Simulation summary

compound  space group  case  method  remark  result
CoSn2(101) slab  I4/mcm  d_slab = 6.1 Å  GGA-PBE  -  electronic density of states near the Fermi level (within about 0.2 eV) 0.729 states/eV per atom
BaCoMnGe2(010) slab  Fdd2  d_slab = 5.3 Å  GGA-PBE  doubtful  electronic density of states near the Fermi level (within about 0.2 eV) 0.507 states/eV per atom; spin polarisation near the Fermi level 24.59 %
LiCoAs  P4/nmm  -  r²SCAN  -  electronic density of states near the Fermi level (within about 0.2 eV) 0.663 states/eV per atom
Fe2Ni  I4/mmm  -  GGA-PBEsol  -  electronic density of states near the Fermi level (within about 0.2 eV) 0.787 states/eV per atom; mean Fermi velocity ⟨vF⟩ 3.611 10⁵ m/s; max. atomic spin moment ms 2.408 μB
NbTiO4(100) slab  I-4m2  d_slab = 7.8 Å  r²SCAN  doubtful  electronic density of states near the Fermi level (within about 0.2 eV) 0.156 states/eV per atom
HfZr2TaS8  P2  sheet, 1 layer  PBE+D3(BJ)  -  electronic density of states near the Fermi level (within about 0.2 eV) 0.346 states/eV per atom
B1 CeS(110) slab  -  d_slab = 10.1 Å  r²SCAN  doubtful  electronic density of states near the Fermi level (within about 0.2 eV) 2.634 states/eV per atom
Si3C  Pmn21  -  GGA-PBEsol  -  electronic density of states near the Fermi level (within about 0.2 eV) 0.147 states/eV per atom
PtNiAl3(11-20) slab  P3m1  d_slab = 8.3 Å  r2SCAN+rVV10  -  electronic density of states near the Fermi level (within about 0.2 eV) 0.313 states/eV per atom
Ge5Si2C3  R3m  (11-20) surface, 5.2 Å film  GGA-PBE  -  electronic density of states near the Fermi level (within about 0.2 eV) 0.301 states/eV per atom
Ce2NAs  R-3m  -  GGA-PBEsol  doubtful  electronic density of states near the Fermi level (within about 0.2 eV) 1.393 states/eV per atom
Ta2W2Mo(010) slab  Fmm2  d_slab = 4.6 Å  r²SCAN  doubtful  electronic density of states near the Fermi level (within about 0.2 eV) 1.158 states/eV per atom
PtPb4  Ccce  -  GGA-PBE  doubtful  electronic density of states near the Fermi level (within about 0.2 eV) 0.474 states/eV per atom
TaNiAl2(100) slab  I-4m2  d_slab = 7.5 Å  DFT-LDA  -  electronic density of states near the Fermi level (within about 0.2 eV) 0.792 states/eV per atom
SnBi(100) slab  I-4m2  d_slab = 18.6 Å  DFT-LDA  -  electronic density of states near the Fermi level (within about 0.2 eV) 0.486 states/eV per atom
ZrTa2C3  Immm  -  r²SCAN  -  electronic density of states near the Fermi level (within about 0.2 eV) 0.277 states/eV per atom
Hf2Ta3  C2/m  -  GGA-PBE  -  electronic density of states near the Fermi level (within about 0.2 eV) 1.304 states/eV per atom
L12 PdCu3  Pm-3m  (111) surface, 8.6 Å film  DFT-LDA  -  electronic density of states near the Fermi level (within about 0.2 eV) 0.312 states/eV per atom
TiNbGe2  Cmmm  (010) surface, 9.4 Å film  RPBE  -  electronic density of states near the Fermi level (within about 0.2 eV) 0.667 states/eV per atom
NbW2CrP2  P4mm  -  PBE+rVV10L  -  electronic density of states near the Fermi level (within about 0.2 eV) 0.545 states/eV per atom
MgTaN2  -  (110) film, about 9 Å thick ({100} on the underlying cubic axes), with Ca for the outermost Mg  GGA-PBEsol  -  electronic density of states near the Fermi level (within about 0.2 eV) 0.336 states/eV per atom
MnFe2Co(110) slab  P4mm  d_slab = 3.9 Å  r²SCAN  -  electronic density of states near the Fermi level (within about 0.2 eV) 0.689 states/eV per atom; spin polarisation near the Fermi level -55.51 %; max. atomic spin moment ms 3.689 μB
MgAl  R-3m  -  MS2  -  electronic density of states near the Fermi level (within about 0.2 eV) 0.420 states/eV per atom; mean Fermi velocity ⟨vF⟩ 11.46 10⁵ m/s
WVO4(010) slab  Cmmm  d_slab = 13.5 Å  DFT-LDA  -  electronic density of states near the Fermi level (within about 0.2 eV) 0.582 states/eV per atom
PtCu  P4mm  (110) surface, 3.9 Å film  GGA-PBE  doubtful  electronic density of states near the Fermi level (within about 0.2 eV) 0.966 states/eV per atom
rutile VO2(100) slab  -  d_slab = 9.1 Å  GGA-PBEsol  -  electronic density of states near the Fermi level (within about 0.2 eV) 0.421 states/eV per atom; spin polarisation near the Fermi level 88.13 %; max. atomic spin moment ms 0.968 μB
ZrTiN2  R-3m  -  vdW-DF-cx  -  electronic density of states near the Fermi level (within about 0.2 eV) 0.405 states/eV per atom; mean Fermi velocity ⟨vF⟩ 6.582 10⁵ m/s
SnCuO2  P4mm  nanosheet, 4-layer-thick film  r2SCAN+SOC  doubtful  electronic density of states near the Fermi level (within about 0.2 eV) 0.275 states/eV per atom
B2 HfRu  Pm-3m  (110) surface, 11.3 Å film  vdW-DF-cx  -  electronic density of states near the Fermi level (within about 0.2 eV) 0.597 states/eV per atom
TiCo(110) slab  Pm-3m  d_slab = 12.5 Å  GGA-PBEsol  doubtful  electronic density of states near the Fermi level (within about 0.2 eV) 0.872 states/eV per atom
ThGe2  I41/amd  -  r²SCAN  -  electronic density of states near the Fermi level (within about 0.2 eV) 0.518 states/eV per atom
TiNiSi2  -  (001)-oriented film, ≈10-Å-thick layer with the outermost Ti substituted by Zr, indices in the ordered crystal's lattice basis  GGA-PBEsol  doubtful  electronic density of states near the Fermi level (within about 0.2 eV) 0.498 states/eV per atom